When I substituting for Te (site 2 of 4) in a sheet of BiSbSeTe2 (1 in 8) is calculated with DFT (PBEsol) (remark: doubtful), the total magnetic moment per cell is 0.243 μ_B and the largest local magnetic moment (spin contribution) is 0.018 μ_B.
When the (11-20) surface of Al2NP (R3m) (film 10.3 angstroms in thickness) is calculated with DFT (PBE), the EA is 4.07 eV.